First-principles data

When ordered Mg$_{1.5}$Zn$_{0.25}$Cd$_{0.25}$CoSi (Cm) (same cell size and shape as Mg$_{6}$Ir$_{4}$ZnCdSi$_{4}$) is calculated with SG4, the density of states N(E) averaged over approximately E$_{F}$ ± 0.4 eV is 0.497 states/eV per atom.